Computed values

formula & symmetry & functional & result & experimental value \\
\hline
MnTe & Cmcm, orthorhombic & WC & density of states within about 0.4 eV of the Fermi energy 0.500 states/eV per atom; max. atomic spin moment m_s 3.840 μB & MnTe (NiAs type, P63/mmc): ordered moment = 5 μB (for Mn) \\
Sb2RuCoO6 & P4mm, tetragonal & rev-vdW-DF2 & V/N 12.9 Å³ per atom & - \\